Hf on the Al site at the 180° domain boundary on the (21-30) plane in wurtzite AlN, an IDB* with a kink every 2½ cells, whose step moves those kinks, charge +1, one defect per 123 Å² of wall by r2SCAN+rVV10 (remark: not checked against measurements; uncorrected for its images' field, which can attract the wall) => barrier for the wall to step through the defect (easier direction) 1.060 eV, barrier for the wall to step through the defect (harder direction) 1.067 eV, highest overall climb for the wall to pass the defect (easier direction) 1.558 eV, highest overall climb for the wall to pass the defect (harder direction) 1.558 eV
Ga on the Zn site at the 180° domain boundary on the (11-20) plane in wurtzite ZnO, the armchair inversion boundary, charge +1, one defect per 116 Å² of wall, wall moving held flat by PBEsol on r2SCAN+rVV10 geometries (remark: not checked against measurements; uncorrected for its images' field, which can attract the wall) => barrier for the wall to step through the defect (easier direction) 0.960 eV, barrier for the wall to step through the defect (harder direction) 0.961 eV, highest overall climb for the wall to pass the defect (easier direction) 0.987 eV, highest overall climb for the wall to pass the defect (harder direction) 0.990 eV
O on the N site at the 180° domain boundary on the (21-30) plane in wurtzite AlN, an IDB* with a kink every 2½ cells, whose step moves those kinks, at -2% biaxial strain across the polar axis, charge +1, one defect per 81 Å² of wall by r2SCAN on r2SCAN+rVV10 geometries (remark: not checked against measurements; uncorrected for its images' field, which can attract the wall) => barrier for the wall to step through the defect (easier direction) 1.084 eV, barrier for the wall to step through the defect (harder direction) 1.088 eV, highest overall climb for the wall to pass the defect (easier direction) 1.410 eV, highest overall climb for the wall to pass the defect (harder direction) 1.456 eV
Hf in place of Zr at the 180° domain wall on (100) in polar orthorhombic (Pca21) ZrO2, with the tetragonal pattern kept and the polar layers in register, charge 0, defect at (0, 0, 0) of the non-polar parent's cell, one defect per 51 Å² of wall, wall moving with oxygen staying in its cation tetrahedron by HSE06 on r2SCAN+rVV10 geometries (remark: not checked against measurements; the fixed cell favours places midway through a step; depends on the cell's width) => barrier for the wall to step through the defect (easier direction) 0.249 eV, barrier for the wall to step through the defect (harder direction) 0.250 eV, highest overall climb for the wall to pass the defect (easier direction) 0.256 eV, highest overall climb for the wall to pass the defect (harder direction) 0.256 eV
Gd in place of Al at the 180° domain wall on (11-20) in wurtzite AlN, the armchair inversion boundary, charge 0, one defect per 107 Å² of wall, wall moving held flat by r2SCAN+rVV10 (remark: not checked against measurements) => barrier for the wall to step through the defect (easier direction) 1.852 eV, barrier for the wall to step through the defect (harder direction) 1.852 eV, highest overall climb for the wall to pass the defect (easier direction) 2.192 eV, highest overall climb for the wall to pass the defect (harder direction) 2.192 eV, barrier for the same area of wall without the defect 2.042 eV
missing O atom at the (010) 180° domain wall of ferroelectric orthorhombic Hf0.5Zr0.5O2 (space group Pca2₁), with the tetragonal pattern reversed and the polar layers in register, which is locally Pbca, cations ordered in planes that alternate along c, charge 0, defect at (0.25, 0.75, 0.25) of the non-polar parent's cell, 3-fold O site, one defect per 53 Å² of wall, wall moving with oxygen crossing the cation plane by r2SCAN on r2SCAN+rVV10 geometries (remark: not checked against measurements) => barrier for the wall to step through the defect (easier direction) 0.713 eV, barrier for the wall to step through the defect (harder direction) 0.780 eV, highest overall climb for the wall to pass the defect (easier direction) 0.823 eV, highest overall climb for the wall to pass the defect (harder direction) 0.837 eV, barrier for the same area of wall without the defect 0.774 eV
La substituting for Zr at the 180° domain wall on (100) in ferroelectric orthorhombic (Pca2_1) ZrO2, with the tetragonal pattern reversed and the polar layers in register, charge -1, defect at (0, 0, 0) of the non-polar parent's cell, one defect per 51 Å² of wall, wall moving with oxygen crossing the cation plane by r2SCAN+rVV10 (remark: not checked against measurements; uncorrected for its images' field, which can attract the wall) => barrier for the wall to step through the defect (easier direction) 0.012 eV, barrier for the wall to step through the defect (harder direction) 0.256 eV, highest overall climb for the wall to pass the defect (easier direction) 0.447 eV, highest overall climb for the wall to pass the defect (harder direction) 0.507 eV
N in place of O at the 180° domain wall on (010) in polar orthorhombic (Pca21) HfO2, with the tetragonal pattern reversed and the polar layers in register, which is locally Pbca, at +1% biaxial strain across the polar axis, charge -1, defect at (0.25, 0.75, 0.25) of the non-polar parent's cell, 3-fold O site, one defect per 53 Å² of wall, wall moving with oxygen crossing the cation plane by LDA on r2SCAN+rVV10 geometries (remark: not checked against measurements; uncorrected for its images' field, which can attract the wall) => barrier for the wall to step through the defect (easier direction) 0.838 eV, barrier for the wall to step through the defect (harder direction) 0.884 eV, highest overall climb for the wall to pass the defect (easier direction) 0.908 eV, highest overall climb for the wall to pass the defect (harder direction) 0.940 eV